Calculated properties

Crystal  System  Functional  Nearest-neighbor distance from the molecule's O to surface Zr [Å]  Nearest-neighbor distance from the molecule's Mo to surface O [Å]  Precursor Mo height relative to the top of the undisturbed layer (highest heavy atom) [Å]  net charge of the adsorbed molecule by Bader charge analysis [e]
hydroxylated monoclinic ZrO2(-111) facet bearing 4.5 bridging OH groups per square nanometer  MoO2Cl2 adsorbed on a full inhibitor layer of aniline (bound by aniline + OH* → C6H6N* + H2O; 2.3 per nm²), less one molecule per cell,, 1.33 nm² of surface per supercell  r2SCAN+rVV10  2.34  2.05  -1.1  -0.24